Computed values

## amorphous InGaZnO4 with 6.9 OH per nm², reaction O-Ga(NMe2)2* + H2O → O-Ga(NMe2)(OH)* + HNMe2 (co-reactant's ligand exchange; following O-H* + Ga(NMe2)3 → O-Ga(NMe2)2* + HNMe2; the grafted Ga is bonded to one O and one OH of the surface), 1.16 nm² cell
transition-state theory on rev-vdW-DF2//r²SCAN+rVV10 results
remark: r2SCAN+rVV10 missed its lab check on barriers; a higher saddle may lie on the way; a lower path may exist; one patch of a glass that a learned potential made
log10 of the rate constant of crossing the barrier in s⁻¹ (from the adsorbed state, 300 °C): 7.7
log10 of the rate constant of crossing the barrier in s⁻¹ (from the adsorbed state, 400 °C): 8.4

## gas-phase dissociative electron attachment e⁻ + Mo(NtBu)(NMe2) → Mo(NMe2)⁻ + NtBu
PBE0-D3(BJ)//ωB97X-D3(BJ) results
remark: not checked against measurements
thermochemical threshold energy at 0 K: 4.15 eV

## a free-standing (101) film of 8 cation layers cut from polar orthorhombic (Pca21) Hf0.5Zr0.5O2, polar axis c, Hf and Zr in alternate planes, with 1 × (NH2⁻ added on the positive face and H⁺ added on the negative face) per 37 Å² cell
r²SCAN+rVV10 results
remark: not checked against measurements
effective coordination number in cation layer 1 (counted from the polarization's positive face): 5.3
effective coordination number in cation layer 2 (counted from the polarization's positive face): 6.4
effective coordination number in cation layer 3 (counted from the polarization's positive face): 6.8
effective coordination number in cation layer 4 (counted from the polarization's positive face): 6.7
effective coordination number in cation layer 5 (counted from the polarization's positive face): 6.8
effective coordination number in cation layer 6 (counted from the polarization's positive face): 6.8

## a-Si<sub>3</sub>N<sub>4</sub> with 4.3 NH<sub>2</sub>/nm² and 4.3 NH/nm², reaction [CHO2]* + HfCl4 → Cl* + [CHO2]HfCl3 at a full inhibitor layer of HCOOH (bound by HCOOH + NH2* → CHO2* + NH3; 4.3 per nm²), less one molecule per cell,, at a gas pressure of 10 Pa, in a 1.16 nm² simulation cell
transition-state theory on rev-vdW-DF2//r²SCAN+rVV10 results
remark: not checked against measurements; an unconfirmed saddle; its edge-sharing tetrahedra may be unusually reactive; one patch of a glass that a learned potential made; the slab has a lower form; with estimated vibrations
Arrhenius activation energy of the reaction from the adsorbed state (250 °C): 1.25 eV
log10 of the rate constant of the reaction from the adsorbed state in s⁻¹ (250 °C): 1.1
log10 of the reverse rate constant in s⁻¹ (250 °C): 7.4
log10 of the reaction probability per collision (250 °C): -4.1

## the gas-phase reaction SiPh(OMe)3 + NH3 → SiPh(NH2)(OMe)2 + MeOH
ωB97M-V//PBE0-D3(BJ) results
remark: not checked against measurements
reaction enthalpy at 298 K: 46.2 kJ/mol
Gibbs energy of reaction at 298 K and 1 bar: 38 kJ/mol
Gibbs energy of reaction at 500 K and 1 bar: 31 kJ/mol
Gibbs energy of reaction at 700 K and 1 bar: 24 kJ/mol

## aminated monoclinic HfO2(001), with 3.8 bridging NH2 and 3.8 bridging OH per nm², surface Hf atom (bonded to 5 O and N, and to Cl of the adsorbate; 1.2 Å below the adsorbate-free surface's top heavy atom) beside the adsorbed product of the step N-H* + HfCl4 → N-HfCl3* + HCl, coverage 0.95 per nm²
HSE06 ΔSCF on r²SCAN+rVV10 geometries results
remark: its lab check passed, but had no case like this; the surface is metastable, as it has a lower form; its calibration, in a metal, may not carry over; the product may have lower forms; less sure for a transition metal in a compound
core-level Hf 4f7/2 binding energy (from the vacuum level of the adsorbate-free surface, calibrated to one measured line): 20.55 eV

## [In(NH<sub>3</sub>)<sub>2</sub>(H<sub>2</sub>O)<sub>4</sub>]³⁺ in aqueous solution, singlet with an octahedral ligand arrangement
ωB97M-V/SMD//B3LYP-D4 with no outer waters results
Wiberg bond order from In to ammonia: 0.42
lowest Wiberg bond order from In to water: 0.29
highest Wiberg bond order from In to water: 0.30

## aqueous [Ru(C2H4NO2)(H2O)4]²⁺, octahedral, doublet, ligand bound by 1 amine N and 1 carboxyl O; ligand, in any protonation state: glycinate
B3LYP-D4/C-PCM with 12 explicit outer waters results
mean bond length from Ru to the ligand's carboxyl O: 1.994 Å
mean bond length from Ru to the ligand's amine N: 2.077 Å
mean bond length from Ru to water: 2.089 Å
number of hydrogen bonds donated to the outer waters: 9
number of hydrogen bonds accepted from the outer waters: 3

## single gas-phase pair of neutral C and Nb atoms, lowest state found, referenced to the free atoms
scalar-relativistic CCSD(T) results
remark: not checked against measurements
interaction energy (0.9 Å apart): 60.44 eV
interaction energy (1 Å apart): 33.12 eV
interaction energy (1.1 Å apart): 16.60 eV
interaction energy (1.2 Å apart): 6.826 eV
interaction energy (1.3 Å apart): 1.036 eV
interaction energy (1.4 Å apart): -2.339 eV

## Ge, Ni in an interstitial position (Ni<sub>i</sub>), charge-neutral
PBEsol (partly with r²SCAN force constants) + T-matrix results
remark: not checked against measurements; the host's gap nearly or wholly closes in this functional; rough, as an atom is too loosely held to be harmonic; sensitive to a small gap between the defect's levels
resonant phonon-scattering frequency: 1.1 THz

## gaseous SiH2(OSiMe3), name: dihydrido(trimethylsiloxo)silicon
B2GP-PLYP-D3(BJ)//ωB97X-D3(BJ) results
remark: not checked against measurements
vertical ionization energy: 7.83 eV
adiabatic ionization energy: 6.61 eV
vertical electron affinity: 0.45 eV
adiabatic electron affinity: 1.19 eV
anion vertical detachment energy: 1.98 eV

## monoclinic (P21/c) Hf<sub>0.5</sub>Zr<sub>0.5</sub>O<sub>2</sub> with Gd on 3.12% and Ga on 3.12% of cation sites and compensating vacancies on 1.56% of O sites, zero stress, one Hf<sub>15</sub>Zr<sub>15</sub>GdGaO<sub>63</sub> special quasirandom structure (SQS)
PBEsol results
remark: not checked against measurements
shortest edge of the pseudocubic cell: 5.123 Å
middle edge of the pseudocubic cell: 5.192 Å
longest edge of the pseudocubic cell: 5.292 Å